Simulation summary

crystal, case, theory, remark, mean anion displacement relative to the cations [Å], average effective charge carried by an anion during switching [e]
polar orthorhombic (Pca21) ZrO2 with Gd on 12.5% of the cation sites and F on 6.25% of the anion sites, "stress-free, one quasi-random Zr28Gd4O60F4 cell, uniform polarization reversal with the polar and spacer layers swapping roles", r²SCAN+rVV10, -, 0.551, -1.91
polar orthorhombic (Pca21) Hf₀.₅Zr₀.₅O₂ with La on 6.25% of the cation sites and W on 3.12% of the cation sites, "stress-free boundary conditions, one quasirandom Zr₁₅Hf₁₄La₂WO₆₄ simulation cell, whole-cell polarization switching that swaps polar and spacer layers", r²SCAN+rVV10, -, 0.562, -1.96
wurtzite AlN co-doped with Mg (16.7% of cation sites) and Ti (16.7% of cation sites), "+2% biaxially strained (0001) film, disorder represented by a single Al₃₂Mg₈Ti₈N₄₈ SQS, concerted polarization flip through the flat-layered hexagonal structure", r²SCAN+rVV10, -, 1.018, -3.09
polar orthorhombic (Pca21) ZrO2 with La on 6.25% of the cation sites and Ta on 6.25% of the cation sites, "(001) film at 0% biaxial strain, one quasi-random Zr28La2Ta2O64 cell, uniform polarization reversal with oxygen crossing the cation planes, through Pbcm", r²SCAN+rVV10, -, 0.722, -2.02
polar orthorhombic (Pca21) HfO2 with Ti on 12.5% of the cation sites, "(111) film at +2% biaxial strain, one quasi-random Hf28Ti4O64 cell, uniform polarization reversal through the tetragonal structure", r²SCAN+rVV10, the tetragonal structure is distorted, 0.481, -1.92
Nd-doped polar orthorhombic ZrO₂ (Pca2₁) with Nd on 6.25% of cation sites and charge-compensating vacancies on 1.56% of O sites, "ε = -2% (biaxial), (111) film, Zr₃₀Nd₂O₆₃ SQS supercell, uniform P reversal along the tetragonal-mediated path", r²SCAN+rVV10, -, 0.506, -1.98
polar orthorhombic (Pca21) HfO2 with Lu on 6.25% of the cation sites and compensating vacancies on 1.56% of the O sites, "(001) film at -2% biaxial strain, one quasi-random Hf30Lu2O63 cell, uniform polarization reversal through the tetragonal structure", r²SCAN+rVV10, -, 0.564, -2.02
wurtzite AlN co-doped with Mg (8.33% of cation sites) and Si (8.33% of cation sites), "-3% biaxially strained (0001) film, disorder represented by a single Al₄₀Mg₄Si₄N₄₈ SQS, concerted polarization flip through the flat-layered hexagonal structure", r²SCAN+rVV10, -, 1.282, -2.91